First-principles data

Compound	Case	Functional	Remark	Result
dissociation of adsorbed SiBr3N(CH3)2 into adsorbed SiBr2N(CH3)2 and Br on Si/Ti-terminated C54 TiSi2(131) (a < b < c setting)	-	rev-vdW-DF2	this method missed its lab check; no saddle was found on the path	energy of the proposed path's top above the adsorbed reactant 0.03 eV; energy of the proposed path's top relative to the gas-phase reactant -1.33 eV
galena (lead(II) sulfide)	cadmium at the lead position (Cd_{Pb}), optimal growth conditions for doping, Cd at -0.23 eV and Pb at 0 eV on a chemical-potential scale where the pure elements are 0	r2SCAN+rVV10 with HSE06 band edges	not checked against measurements	formation energy with Fermi level at valence band top (charge 0) 0.31 eV; formation energy with Fermi level in mid gap 0.31 eV
gaseous PdCpH	name: (cyclopentadienyl)hydridopalladium	ωB97M-V without VV10//ωB97X-D3(BJ)	-	dipole moment 1.18 D
bare Cu(111)	band of the C-C stretch of CH bonded to two C and Ru (the lower in wavenumber of 2 such; one mode per cell) at the reacting site after the step RuCp2 → Ru(C5H5)* + C5H5*, 0.9 nm² cell	r2SCAN+rVV10	the product may have lower forms	mean length of the stretching bonds 1.432 Å; Cartesian force constant between the bond's two atoms (along the bond) 27.7 eV/Å²